Simulation summary

At the HSE06 level, Cs2MgSi [Cmcm] shows a bulk elastic modulus of 12 GPa. According to PBEsol+D3, AsSeCl [P3m1] has a bulk elastic modulus of 41 GPa.